{"formula": "B-O5Ta2", "case": "silver in an interstitial position (Ag_i)", "xc": "HSE06", "distance from the Ag atom to its nearest neighbour, O (charge +5) [Å]": 1.91, "distance from the Ag atom to its nearest neighbour, O (charge +4) [Å]": 1.94, "distance from the Ag atom to its nearest neighbour, O (charge +3) [Å]": 1.97, "distance from the Ag atom to its nearest neighbour, O (charge +2) [Å]": 2.05, "distance from the Ag atom to its nearest neighbour, O (charge +1) [Å]": 2.09}
{"formula": "a-SiO2 (4.1 OH/nm²)", "case": "reaction O-[C3H9Si]* + Mo(NMe2)4 → O-Mo(NMe2)3* + [C3H9Si]NMe2 (Mo(NMe2)4 = tetrakis(dimethylamido)molybdenum) at a full inhibitor layer of (dimethylamino)trimethylsilane (bound by SiMe3(NMe2) + H* → SiC3H9* + C2H7N; 2.8 per nm²), 1.45 nm² cell, gas at 10 Pa", "xc": "transition-state theory on r2SCAN+rVV10", "remark": "not checked against measurements; its electronic state is in doubt; one patch of a glass that a learned potential made; the slab has a lower form; with estimated vibrations", "log10 of the net rate per site in s⁻¹, ignoring competing reactions (150 °C)": -33.0, "log10 of the net rate per site in s⁻¹, ignoring competing reactions (250 °C)": -27.6, "log10 of the net rate per site in s⁻¹, ignoring competing reactions (350 °C)": -23.9}
{"formula": "bare Cu(111)", "case": "reaction RuO4 → RuO3* + O* at a full inhibitor layer of 1-hexyne (bound by BuCCH → C6H9* + ½ H2; 6.1 per nm²), 1.48 nm² cell, gas at 10 Pa", "xc": "transition-state theory on optB88-vdW//r2SCAN+rVV10", "remark": "not checked against measurements; each molecule is taken to wait as the bound ion; from a constrained structure, not a true saddle; the adsorbed precursor is ionized, so this holds only at about one per cell; the inhibitors move aside, over an unknown barrier; the rate leaves out the wait in a deeper state, so may be far too fast; the top may be a constrained point on the way into the layer; with estimated vibrations", "Arrhenius activation energy of the reaction from the adsorbed state (250 °C) [eV]": 1.42, "log10 of the rate constant of the reaction from the adsorbed state in s⁻¹ (250 °C)": -1.6}
{"formula": "BaF2", "sg": "Fm-3m", "case": "cleavage on the (110) plane, fluorite-type structure, with a stepped cut in a cell of 4.38 × 12.39 Å", "xc": "r²SCAN", "remark": "not checked against measurements", "relaxed work of separation (both faces together, for the lowest structure found in r2SCAN) [J/m²]": 0.919}
{"formula": "H-terminated Ge(001)-(2×1)", "case": "neutral Ga atom on Ge's site, 1.28 nm² cell", "xc": "rev-vdW-DF2//r2SCAN+rVV10", "remark": "r2SCAN+rVV10 missed its lab check", "segregation energy from the ninth atomic layer to the top atomic layer (negative if favourable) [eV]": 0.17, "segregation energy from the ninth atomic layer to the second atomic layer (negative if favourable) [eV]": 0.13, "segregation energy from the ninth atomic layer to the third atomic layer (between the dimer rows) (negative if favourable) [eV]": -0.10, "segregation energy from the ninth atomic layer to the third atomic layer (under a dimer row) (negative if favourable) [eV]": 0.27, "segregation energy from the ninth atomic layer to the fourth atomic layer (between the dimer rows) (negative if favourable) [eV]": -0.02, "segregation energy from the ninth atomic layer to the fourth atomic layer (under a dimer row) (negative if favourable) [eV]": 0.17}
{"formula": "Cu2O(100) with 5.6 bridging OH per nm² (a model of copper's native oxide) versus amorphous HfO2 with 6.7 OH per nm²", "case": "initial uptake of tetrakis(dimethylamido)hafnium after the inhibitor butylphosphonic acid (100 Pa; a layer with a one-molecule gap in each cell wherever it stays), precursor at 10 Pa", "xc": "transition-state theory on rev-vdW-DF2//r2SCAN+rVV10 (no better than guessing on published processes)", "remark": "this method missed its lab check on sticking probabilities; first steps on ideal surfaces, not a film's selectivity; one patch of a glass that a learned potential made; the limits are for a further step that takes 1 s or no time; this approach missed its lab check on selectivity; uptake on HfO2 may be too high; uptake on oxidised Cu is rough", "lower limit of log10 of the uptake rate on oxidised Cu over that on HfO2 (150 °C)": -32.7, "lower limit of log10 of the uptake rate on oxidised Cu over that on HfO2 (250 °C)": -28.1, "lower limit of log10 of the uptake rate on oxidised Cu over that on HfO2 (350 °C)": -23.9, "upper limit of log10 of the uptake rate on oxidised Cu over that on HfO2 (150 °C)": -29.8, "upper limit of log10 of the uptake rate on oxidised Cu over that on HfO2 (250 °C)": -23.9, "upper limit of log10 of the uptake rate on oxidised Cu over that on HfO2 (350 °C)": -19.8}
{"formula": "bare Ru(0001)", "case": "reaction RuO4 → RuO4* (between the inhibitors) at a full inhibitor layer of CF3COOH (bound by CF3COOH → C2O2F3* + ½ H2; 6.3 per nm²), less one molecule per cell,, 1.57 nm² cell", "xc": "r2SCAN+rVV10", "remark": "not checked against measurements; the inhibitors move aside, over an unknown barrier; the top may be a constrained point on the way into the layer", "transition-state energy (relative to the separated reactants) [eV]": 0.35, "activation barrier (from the adsorbed state) [eV]": 0.66}
{"formula": "Al(C2H5)2 adsorbed on NiAl(110) exposing both Al and Ni atoms", "xc": "rev-vdW-DF2", "shortest bond from adsorbate Al to surface Ni [Å]": 2.53, "shortest bond from adsorbate Al to surface Al [Å]": 2.89, "Al-C bond length within the adsorbate [Å]": 2.01, "C-C bond length within the adsorbate [Å]": 1.54}